tetragonal ordered ZnS0.5Se0.5 (space group P-4m2), neutral Zn monovacancy (V_{Zn}), 32-site supercell, all Δμ = 0 relative to the elemental phases; PBE+D3(BJ) (remark: doubtful: it includes the strain energy of another functional's geometry); E_form 3.4 eV